DFT results

- CdMnSe₂ (#6): LDA (VWN) (remark: doubtful) directional harmonic mean hole mass ⟨1/m_h*⟩⁻¹ 0.662 mₑ
- ClF₂Na₃ (#12): DFT-PBEsol total (electronic + ionic) dielectric constant 11.1
- ScInN2 (P4/mmm): PET-OMAD-S (machine-learned potential) G_Hill 116.4 GPa, Young's modulus E in the Hill approximation 287.7 GPa, stiffness matrix element C11 368.7 GPa, stiffness matrix element C12 71.31 GPa, stiffness matrix element C13 116.2 GPa, stiffness matrix element C33 292.1 GPa
- Cu3Zn2O5 (R-3m): MACE-MPA-0 (machine-learned potential) (remark: without LO-TO splitting) highest phonon wavenumber at q = 0 (without LO–TO splitting) 425 1/cm
- Mo₂NiW (#35), +1.6% [100] uniaxial strain: EAM (force field) (remark: doubtful: it relaxed to a cell whose proportions differ from the given one's by over 8%) E_strain 3.457 meV per atom, uniaxial stress (+ tensile, − compressive) 4.623 GPa
- GaNi₂ (#194): revPBE mean atomic volume 12.2 Å³ per atom
- CdMgSe₂ (#156): DFT-PBE (remark: doubtful) average ε_∞ 5.842, long-wavelength index of refraction (isotropic average) 2.417
- BiSe₄Ta, ultrathin sheet, in-plane uniaxial ε = -0.5%, ⊥ shortest lattice translation: DFT-PBEsol near-Fermi-level density of states (DOS, window half-width ≈ 0.2 eV) 0.311 states/eV per atom, E_strain 0.174 meV per atom, uniaxial membrane stress (negative in compression) -0.291 N/m